- OH-terminated anatase TiO2(001) (4.7 terminal OH nm⁻²), C atom (in C4H11O3Ti; bonded to 3 H and C; one of 2 alike) of the adsorbed product of the step O-Ti(OEt)3* + H2O → O-Ti(OH)(OEt)2* + EtOH (earlier: Ti(OEt)4 monomer binds at O-H and loses OEt as EtOH), at a coverage of 0.78/nm²: PBEsol ΔSCF on r2SCAN+rVV10 geometries (remark: its lab check passed, but had no case like this; the real surface's full reconstruction is left out; the product may have lower forms) E_B(C 1s) (adsorbate-free surface E_vac = 0, calibrated to one experimental line) 289.93 eV
- rutile SnO2 (space group P4_2/mnm, tetragonal), gallium substituting for tin complexed with hydrogen at an interstitial site, charge +1, spin 1/2, about C1 symmetry, nucleus: Ga with 6 O at 1.88 to 2.25 Å, part of the defect, 2.25 Å from the atom with the most spin: DD-PBE0 on HSE06 geometries (remark: the isotropic part lacks core polarization) A_iso(⁶⁹Ga) -18.3 MHz, ⁶⁹Ga anisotropic hyperfine parameter b (A∥ = a + 2b) 0.36 MHz
- gaseous InFI2, name: fluorodiiodoindium: binary-encounter-Bethe (BEB) theory on G0W0 levels//ωB97X-D3(BJ) (remark: not checked against measurements) electron ionization (EI) cross-section peak energy 66 eV
- beta-Ga2O3 (space group C2/m, monoclinic), titanium substituting for gallium complexed with a native oxygen interstitial, charge -1, on the Ga site with 6 O at 1.94 to 2.07 Å, atom: Ga with 5 O at 1.89 to 1.93 Å, 1.9 Å from the defect: PBEsol ΔSCF on r2SCAN geometries (remark: such values missed their lab check, which had only other elements) Ga 2p binding energy shift with respect to the corresponding site in the pristine bulk -0.86 eV, Ga 2p XPS chemical shift vs. the mean of all gallium sites in the defect-free crystal -0.80 eV
- amorphous In-Ga-Zn oxide (In:Ga:Zn = 5:1:3), In atom (neighbours O at 2.12, 2.12, 2.16, 2.19, 2.33 and 2.46 Å; nearest metal Zn at 3.23 Å; 3.67 Å from the defect) at interstitial H (charge +1; as a hydroxyl; nearest metals Ga at 2.3 Å, In at 2.5 Å, Ga at 2.8 Å, In at 2.9 Å and Zn at 3.0 Å): HSE06 ΔSCF on r2SCAN geometries (remark: not checked against measurements; a learned potential made the glass; includes a lasting rearrangement of the glass; without the cell's charged background, about 0.2 eV higher per unit of positive charge) core-electron binding energy shift ΔCEBE of In 3d from the In mean in the defect-free film -0.24 eV
- hydroxylated monoclinic HfO2(-111), with 2.3 terminal OH and 2.3 bridging OH per nm², reaction O-AlMe(OiPr)* + H2O → O-Al(OH)(OiPr)* + CH4 (co-reactant's ligand exchange; following O-H* + AlMe2(OiPr) → O-AlMe(OiPr)* + CH4; the grafted Al is bonded to one O and one OH of the surface), 1.31 nm² cell: ωB97M-V//r2SCAN+rVV10 (remark: r2SCAN+rVV10 missed its lab check on barriers; a higher saddle may lie on the way; the barrier may be largely the molecule's release from another site) E_a from the adsorbed state 1.95 eV, apparent activation energy (TS relative to the separated reactants) 0.56 eV, reverse activation barrier measured from the adsorbed final state 2.28 eV
- MgO (space group Fm-3m), Sc on Mg's site next to Sc on Mg's site, charge 0, spin 1, about D2h symmetry, nucleus: O with 4 Mg at 2.00 to 2.15 Å and 2 Sc at 2.17 Å, 2.17 Å from the atom with the most spin, mean of 2 alike: r2SCAN on HSE06 geometries (remark: in a test radical the isotropic part was over 25% off the all-electron value) isotropic ¹⁷O HFCC -2.45 MHz, anisotropic part b of the ¹⁷O hyperfine interaction (A∥ = a_iso + 2b) 2.11 MHz
- O impurity in the coherent twin boundary (Σ3 [1-10](111) symmetric tilt) of FCC Ir, substitutional at Ir site, 3.12 solute atoms/nm²: r2SCAN + Landauer transport (remark: this method missed its lab check on pure metals' clean boundaries; may not be converged) increase in resistance-area product over the clean boundary 0.295 fΩ m², resistance-area product 0.392 fΩ m², 1 − T̄ (T̄ = mean electron transmission probability) 42.6 %, area-normalized Landauer conductance 1.084 ×10¹⁵ S/m²
- W–O bond cleavage in WO2(OH)-OWO2OH (WO3 cluster model) by HO2⁻ in aqueous solution with the anion's O–O bond left intact, microsolvated by 3 additional H2O, etchant at 1 M, associative route (new group binds the metal first), not the lowest identified: ωB97M-V/SMD//B3LYP-D4 (remark: this method missed its lab check; the metal has fewer neighbors than in many solids, so may react far more easily than its film; the metal may hold too few waters; ωB97M-V's barriers on metals are below measured ones; forms with a further bridge, which can be much lower, were left out) free energy of activation ΔG_act (25 °C, max. rise from reactants or any prior minimum) 51.4 kJ mol⁻¹
- perovskite BaTiO3 with 2 Ba replaced by Sr and 2 Ti by Zr in a supercell of 8 formula units, single SQS realization, lattice and atoms fully relaxed at zero pressure, Cm, axes a_pc ≤ b_pc ≤ c_pc: LDA (remark: not checked against measurements; its symmetry isn't settled; includes local shifts around the defects) mean Ti polar displacement ⟨u_a⟩ 0.053 Å, avg. Ti polar shift ∥ b 0.053 Å, c component of the average Ti polar displacement 0.161 Å
- gas-phase reaction RuF5 + HI → RuF4I + HF: CCSD(T)//ωB97X-D3(BJ) (remark: the same calculation in ωB97M-V missed its lab check on transition metals' reaction enthalpies) enthalpy change from reactants to products at 298 K -135.6 kJ mol⁻¹
- polar orthorhombic Pca21 phase of ZrO2 in which aluminum replaces 12.5% of the cations, filling consecutive cation planes normal to c one at a time, and 3.12% of the oxygen atoms are removed for charge balance, no applied stress, Zr28Al4O62 model cell, single-domain crystal, axis convention: 1 the longest axis, 3 parallel to P on the fluorite-referenced branch: HSE06 (remark: not checked against measurements; the polar phase is strongly distorted; uncertain, as one strain is very soft) piezoelectric modulus d33 -11.0 pm/V, piezoelectric modulus d31 -42.7 pm/V, piezoelectric modulus d32 -11.2 pm/V, piezoelectric modulus d15 -64.9 pm/V, piezoelectric modulus d24 16.1 pm/V